{"compound": "SnTiSe₄ (tin titanium selenide)", "space_group": "C2", "method": "r2SCAN+D3(BJ)", "volume [Å³/atom]": 24.3}
{"compound": "Ag₂ZnSiSSe₃", "space_group": "Cm", "system": "Cm atomic arrangement with 67% mixed pairs", "method": "DFT-r2SCAN", "volume [Å³/atom]": 23.2}
{"compound": "CdZn₂BiSb (cadmium zinc bismuth antimonide)", "space_group": "P3̄m1", "system": "-1% (0001) biaxial strain", "method": "N12", "volume [Å³/atom]": 24.4}
{"compound": "Na2PbSiSe4", "space_group": "I-42m", "method": "DFT-PBEsol", "volume [Å³/atom]": 26.5}
{"compound": "Sc4P2SbAsO16", "space_group": "Immm", "method": "SevenNet-l3i5 (machine-learned potential)", "volume [Å³/atom]": 10.6}
{"compound": "Y₄PbPTe₂", "space_group": "Imma", "method": "PET-OMAD-S (machine-learned potential)", "volume [Å³/atom]": 27.1}
{"compound": "sulvanite-type copper vanadium selenide", "system": "initial structure: P4̄3m", "method": "DFT-r2SCAN", "volume [Å³/atom]": 21.8}
{"compound": "NpCuSbO", "space_group": "P4/nmm", "method": "DFT (LDA)", "volume [Å³/atom]": 16.6}
{"compound": "VTiTaB₃ (vanadium titanium tantalum boride)", "space_group": "Imm2", "method": "PET-OMat-S (machine-learned potential)", "volume [Å³/atom]": 11.2}
{"compound": "CuCrO₄ (cupric chromate)", "space_group": "Cmcm", "system": "+0.8% uniaxial deformation along [100]", "method": "DFT-PBEsol", "remark": "doubtful: this method may have relaxed the cell to another structure than the given one", "volume [Å³/atom]": 11.6}
{"compound": "intermetallic Mg₂ZrCu", "space_group": "I4/mmm", "method": "r2SCAN-L", "volume [Å³/atom]": 19.0}
{"compound": "Hf₂TiSiC₄", "space_group": "P3m1", "system": "P3m1 atomic arrangement with 40% mixed pairs", "method": "PET-OMat-S (machine-learned potential)", "volume [Å³/atom]": 13.9}